Task: estimate the RPBE result for the (0001) surface of Hf2Bi2N [P-3m1] (slab: large).
Answer: adsorption energy of atomic oxygen at the GGA-RPBE level 2.41 eV

Q: What does the study of a defect (r²SCAN, against HSE06's band edges, with one trapped carrier's self-interaction removed) give for potassium on the barium site in double perovskite barium indium niobate?
A: The defect formation energy E_f (EF at midgap, most favorable chemical potentials) is -0.48 eV.

Task: estimate the DFT-r2SCAN result for RbGdO2 [R-3m].
Answer: formation energy per atom -2.86 eV/atom

Q: What does r²SCAN+rVV10 give for a (111)-oriented InBrCl₂ surface [Fddd, orthorhombic]?
A: The IE (semilocal DFT) is 8.29 eV and the semi-local DFT electron affinity (EA) is 4.76 eV.

Task: estimate the r²SCAN+rVV10 result for a (001)-oriented monoclinic double perovskite Sr₂CaMoO₆ surface.
Answer: specific surface energy 1.19 J/m²

Task: estimate the DFT-PBEsol result for the (101) face of hafnium monosilicide (HfSi) [Cmcm, orthorhombic].
Answer: specific surface energy 1.80 J/m²

Q: What does OFR2 give for zinc-blende manganese mononitride?
A: The theoretical density is 5.82 g cm⁻³ and the DOS(EF) is 0.59 per eV per atom.

Task: estimate the r²SCAN+rVV10 result for VSb₂I₂ [P3̄m1, trigonal].
Answer: shear modulus μ 13 GPa and Young modulus 33 GPa

Q: What does r²SCAN+rVV10 give for gray elemental selenium?
A: The ionisation energy of a hydrogen-like donor is 24.4 meV, the orbit radius of a donor electron in the hydrogenic model is 26.0 angstrom and the ε_static (point-charge screening) is 11.4.

Q: What does r²SCAN+rVV10 give for ZnBe3Se4 [Cm]?
A: The atomic volume is 18.3 Å³/atom.

Q: What does DFT-HSE06 give for Mg₂Sc₂Ti₂O₉ [P3̄c1, trigonal]?
A: The theoretical direct band gap is 5.04 eV and the theoretical density is 3.89 g cm⁻³.

Q: What does r²SCAN+rVV10 give for Nb5Se4 [I4/m]?
A: The formation energy per atom is -0.82 eV/atom.

Q: What does scattering in proportion to the density of states in r²SCAN with spin-orbit coupling give for ThTe₄ [P4/nbm, tetragonal] (temperature: 300, doping: 20)?
A: The thermopower at 300 K for electron doping of 10²⁰ cm⁻³ in the DOS scattering model is -253 uV/K and the thermopower at p = 10²⁰ cm⁻³ and T = 300 K with a scattering rate proportional to the density of states is 66 uV/K.

Task: estimate the DFT-r2SCAN result for a (011̄)-oriented Cd₂₇Be₆Ga₂S₃₅ surface [P1, triclinic] (remark: may be polar).
Answer: specific surface energy 0.60 J/m²

Task: estimate the DFT-r2SCAN result for Ba₄Cu₃O₆(O₂) [Cmcm, orthorhombic].
Answer: shear modulus μ 35 GPa and Young modulus 93 GPa

Task: estimate the DFT-r2SCAN result for Ga36AsN35 [Pm].
Answer: shear modulus μ 109 GPa and Young modulus 273 GPa

Task: estimate the DFT-r2SCAN result for sodium in an interstitial position in Ti₂Nb₃O₇(PO₄)₃ [P2/c, monoclinic] (remark: may include the filling of a band).
Answer: single-atom sodium binding energy in the host 0.60 eV and single-Na insertion potential 0.60 V

Q: What does r²SCAN+rVV10 give for MgGa₂Te₂Se₂ [C2, monoclinic]?
A: The shear modulus μ is 19 GPa and the Young modulus is 49 GPa.

Q: What does DFT-r2SCAN give for LiTa₃Os₄ [R3̄m, rhombohedral]?
A: The net magnetization is 0.00 Bohr magnetons per atom.

Q: What does DFT-r2SCAN give for beryllium orthosilicate (Be₂SiO₄) [I4̄2d, tetragonal]?
A: The theoretical density is 3.22 g cm⁻³, the energy relative to the most stable decomposition products is 75 meV per atom and the cohesive energy is 6.31 eV/atom.
In experiments on Be2SiO4 (phenacite, R-3), the density is 2.96 g/cm³ (298 K, X-ray diffraction).

Task: estimate the r²SCAN+rVV10 result for RbMgSiTe3 [C2/m].
Answer: atomic volume 34.2 Å³/atom

Q: What does DFT-r2SCAN give for calcium metaniobate (CaNb₂O₆) [P2₁/c, monoclinic]?
A: The theoretical E_gap is 3.70 eV.

Q: What does DFT-r2SCAN give for Ti₂TaAu₂N₂ [P6₃/mmc, hexagonal]?
A: The atomic volume is 13.2 Å³/atom.

Task: estimate the HSEsol result for Sr₂SnSiN₄ [P2₁, monoclinic].
Answer: atomic volume 14.5 Å³/atom

Task: estimate the DFT-r2SCAN result for Hf₂SnV₅S₁₂ [P1̄, triclinic] (remark: the magnetic order is undecided).
Answer: largest atomic magnetic moment 1.96 Bohr magnetons, magnetization 0.00 T and magnetic energy difference ΔE = E_other − EFM (lowest-energy other order) -2 meV per magnetic atom

Task: estimate the DFT (LDA) result for Y₂₃Ir₂₀ [P3̄m1, trigonal].
Answer: theoretical density 11.38 g cm⁻³, energy relative to the most stable decomposition products 18 meV per atom and DOS(EF) 0.23 per eV per atom

Task: estimate the DD-RSH-CAM with spin-orbit coupling result for La3Bi5O8I4Br4 [Cmm2].
Answer: theoretical bandgap difference (lowest direct − fundamental, DD-RSH-CAM) 0.02 eV

Task: estimate the r²SCAN, against HSE06's band edges result for chlorine in an interstitial position in olivine dimagnesium silicate.
Answer: defect donor level below the conduction band edge 3.89 eV and ionisation energy of the defect's deepest level with respect to the closer band edge 2.80 eV

Task: estimate the DFT-r2SCAN result for Ca₃Al₂Hf₂SiO₁₂ [I4₁22, tetragonal].
Answer: B0 140 GPa

Q: What does r²SCAN+U ΔSCF, scaled to measurement give for calcium monoaluminate (CaAl₂O₄) [Pmmn, orthorhombic]?
A: The predicted lowest Ce³⁺ 4f → 5d excitation energy is 3.30 eV.

Q: What does r²SCAN+rVV10 give for Sc₃AlTe₄Se₂ [I4₁/amd, tetragonal]?
A: The net magnetization is 0.00 Bohr magnetons per atom.

Q: What does DFT-HSE06 give for NaCl-type hafnium(II) oxide?
A: The theoretical E_gap is 0.00 eV.